Computed values

DFT-r2SCAN predicts that triclinic Sc7Mo12TcO48 [P1, #1] has an atomic volume of 18.0 Å3/atom.

r2SCAN+U predicts that triclinic Ca3LaCr2Ti2O12 [P1, #1] has a net spin moment of 0.00 μ_B/atom.

DFT-HSE06 gives hexagonal LiTaO2 [P6_3/mmc, #194] a computed minimum vertical gap between the valence and conduction bands of 2.72 eV.

r2SCAN+rVV10 gives BaWO4-II an elongation of the Wulff shape of 1.09, a flatness of the Wulff construction of 1.21, a percentage of total facet area from the dominant form in the equilibrium morphology of 24 %, a mean surface energy of the equilibrium morphology of 0.74 J m-2, a 5 nm particle formation energy of -2.800 eV/atom and a sphericity of the Wulff shape of 0.912.

r2SCAN+U gives a (10-11)-oriented surface of rhombohedral CaTiMo(AsO4)3 [R3c, #161] a specific surface energy of 0.69 J m-2.

DFT-PBEsol gives trigonal Ti6CO2 [P-31m, #162] a shear modulus G of 84 GPa and an E-modulus of 220 GPa.

r2SCAN+rVV10 predicts that inverse spinel Zn2SnO4 [Imma, #74] has a calculated density of 6.48 g/cm3, an energy relative to the most stable decomposition products of 14 meV atom⁻¹ and a cohesion energy of 4.38 eV/atom. Measurements on Zn2SnO4 (spinel, Fd-3m) find a density of 6.393 g/cm³ (X-ray density).

r2SCAN+rVV10 gives a (0 0 1)-oriented surface of monoclinic Nb2PtTe6 [C2/m, #12] a specific surface energy of 0.26 J m-2.